Simulation summary

| Crystal | Method | Electron barrier from the first layer into the second [eV] | Hole barrier from the first layer into the second [eV] | Calculated first layer's gap [eV] | Calculated second layer's gap [eV] |
|---|---|---|---|---|---|
| GaSb/InAsSb (Sb content 12.5%) interface, strained to InAs (001) | HSE06+SOC | -0.896 | 0.422 | 0.610 | 0.136 |